Calculated properties

ωB97X-D3(BJ) gives the gas-phase ligand exchange Zn(CH3)2 + SiH3N(CH3)2 → Zn(N(CH3)2)(CH3) + SiH3CH3 a length of the reacting Zn–C bond in the first reactant of 1.94 angstrom, a first-reactant Mayer bond order for the Zn–C bond that undergoes reaction of 1.01, a Hirshfeld atomic charge on zinc in reactant 1 of 0.48 e, a reacting Si-N bond distance in reactant 2 of 1.72 angstrom, a Si-N Mayer BO (reacting bond, reactant 2) of 1.11 and a Si Hirshfeld charge (reactant 2) of 0.34 e.